CH<sub>3</sub>C(C)CHCCH<sub>2</sub>* → CH<sub>3</sub>C(C)CH* + CH<sub>2</sub>C* on Ru(0001)
functional: optB88-vdW//rev-vdW-DF2
remark: not checked against measurements
reaction energy E<sub>rxn</sub>, non-interacting separate adsorbates: -0.14 eV